According to HSE06, the (100) surface of W$_2$Ti [#139] (slab thickness = 11.0 Å) has an electronic density of states near the Fermi level (within about 0.2 eV) of 0.641 states/eV per atom.
According to optB88-vdW, the (11-20) surface of VMoC [P3m1] (4.4 Å film) has an electronic density of states near the Fermi level (within about 0.2 eV) of 1.052 states/eV per atom.
At the WC level, the (100) surface of AlAg$_2$ [#129] (slab thickness = 5.7 Å) shows an electronic density of states near the Fermi level (within about 0.2 eV) of 0.324 states/eV per atom.
According to PBEsol+D3(BJ), Sn$_2$Zn$_2$Sr [#11] has an electronic density of states near the Fermi level (within about 0.2 eV) of 0.249 states/eV per atom.